the decomposition of adsorbed Al(Me-amd)(CH3)2 to surface-bound Al(Me-amd)(CH3) and CH3 fragments over Al/Ni-terminated NiAl(110) (Me-amd: N,N'-dimethylacetamidinate) was studied in harmonic transition-state theory on RPBE//rev-vdW-DF2, where its log10 of the backward rate constant in site⁻¹ s⁻¹ at 300 °C and unit coverages equals 9.3 and its log10 of the reactive sticking probability at 300 °C equals -13.7.

Within DFT (r2SCAN), the (11-20) facet of hexagonal Si3N4 (P63/m, hexagonal) (β-Si3N4-type structure, 19.0 Å slab, relaxed in the 1×1 cell, a cut that shares one atomic plane's atoms between the two sides, with N outermost on both sides, for the Si atom 0.15 Å below the outermost atom) is found to have a vertical shift from the bulk lattice site (positive towards the vacuum) of 1.00 Å, an in-plane displacement from the bulk position of 1.27 Å, a partial charge from Bader analysis of 2.91 e and a shortest Si-N interatomic distance of 1.585 Å.

Within DFT-LDA, tetragonal (P42/nmc) HfO2 doped with 3.12 at.% Te (cation basis) (fully relaxed, single Hf31TeO64 SQS) (remark: the same calculation in r2SCAN+rVV10 missed its lab check) is found to have an energy difference from the polar Pca2_1 phase, E − E(Pca2_1) of 73.7 meV per formula unit.

Within DD-PBE0, an O vacancy in amorphous In-Ga-Zn oxide (In:Ga:Zn = 4:2:3) (168-atom sample no. 1) (remark: a learned potential made the glass; not checked against measurements; corrected for the glass's own relaxation) is found to have an E_c − E(+2/0), lowest-energy site for each charge state of -0.06 eV.

The reaction [C2H3O2]* + HfCl4 → Cl* + [C2H3O2]HfCl3* at a full inhibitor layer of acetic acid (bound by AcOH → C2H3O2* + ½ H2; 5.6 per nm²) on bare TiN(100) surface (1.78 nm² slab cell, gas phase at 10 Pa) was studied in transition-state theory on optB88-vdW//r²SCAN+rVV10 (remark: not checked against measurements; from a constrained structure, not a true saddle; with estimated vibrations), where its Arrhenius activation energy referenced to the adsorbed state at 250 °C equals 1.36 eV, its log10 of the forward rate constant from the adsorbed state (s⁻¹) at 250 °C equals -1.5 and its log10 of the reactive uptake coefficient at 250 °C equals -14.4.

Within HSE06 on r²SCAN geometries, an In atom (neighbours O at 2.12, 2.13, 2.14, 2.17, 2.28 and 2.32 Å; nearest metal In at 3.05 Å; 2.68 Å from the defect) at interstitial H (charge +1; as a hydroxyl; nearest metals In at 2.6 Å, Zn at 2.7 Å, In at 2.7 Å, Ga at 2.7 Å and In at 2.8 Å) in amorphous In-Ga-Zn oxide (In:Ga:Zn = 3:1:1) (remark: such values missed their lab check, which had only other elements; a learned potential made the glass) is found to have a ¹¹⁵In NQCC (C_Q) of 255 MHz and an asymmetry parameter η of the electric field gradient tensor of 0.39.

The band of the antisymmetric Mo-O stretch of O bonded to Mo (mixed with the twist of NH2 bonded to Al and Mo; one mode per cell) at the reacting site after the step N-H* + MoO2Cl2 → N-MoO2Cl* + HCl on (NH2 + H)/AlN(10-10) at full coverage (one NH2 atop each surface Al, one H atop each surface N) (cell covering 0.9 square nanometres) was studied in DFT (PBEsol) (remark: not checked against measurements; the product may have lower forms), where its integrated IR absorption intensity per cell, polarised along the surface normal equals 1.4 km/mol.

A surface Ga atom (bonded to 3 O, and to Br of the adsorbate; 1.1 Å below the adsorbate-free surface's top heavy atom) beside reacted HBr (split into Br (on Ga) and H (on O)) on amorphous InGaZnO4 bearing 6.9 OH groups per square nanometer (at a coverage of 0.86/nm²) was studied in PBEsol ΔSCF on r²SCAN+rVV10 geometries (remark: its lab check passed, but had no case like this; one small patch, and a learned potential made the glass; the surface is metastable, as it has a lower form; other products may be lower), where its ΔE_B(Ga 2p3/2) relative to the substrate line equals 0.73 eV.